MS1 run on ZrPdSi in P-62m finished: computed band gap = 0.00 eV